Calculated properties

formula & space group & system & theory & remark & top optical phonon [cm⁻¹] \\
\hline
tetragonal Cu1 O2 Y2 & I4/mmm & keeping the Y₂AuO₂ lattice & DFT (PBEsol) & without LO-TO splitting & 535 \\
Al2GeS & I-42d & - & DFT (PBEsol) & without LO-TO splitting & 388 \\
trigonal Hf1 N6 Ru4 V1 & P3m1 & - & PET-OMat-S (machine-learned potential) & without LO-TO splitting & 604 \\
cubic O3 Ra1 Sn1 & Pm3̄m & - & DFT (PBEsol) & without LO-TO splitting & 554 \\
cubic Co4 N1 & Pm3̄m & under biaxial strain of +3% in the (111) plane, other dimensions fixed & r2SCAN meta-GGA & without LO-TO splitting & 589 \\
rhombohedral C1 N1 Ti1 V1 & R3m & external pressure of 5 GPa & r2SCAN meta-GGA & without LO-TO splitting & 731 \\
tetragonal C1 Co3 Ta8 & P422 & - & MACE-MPA-0 (machine-learned potential) & without LO-TO splitting & 302 \\
monoclinic ordered AgScS₁.₅Se₀.₅ & C2 & under biaxial strain of +2% in the (001) plane & DFT (PBEsol) & without LO-TO splitting & 347 \\
hexagonal Al1 Cu1 Se2 & P6₃/mmc & - & r2SCAN+D3(BJ)-ATM & without LO-TO splitting & 398 \\
CSe & Pnma & at 1.5 GPa & r2SCAN+D3(BJ) & doubtful; without LO-TO splitting & 1047 \\
hcp Al & P63/mmc & +1.2% shear strain between [1-100] and [0001] & DFT (PBEsol) & without LO-TO splitting & 319 \\
rhombohedral ordered GeS₀.₂Se₀.₆Te₀.₂ & R3m & external pressure of 3 GPa & DFT (PBEsol) & without LO-TO splitting & 242 \\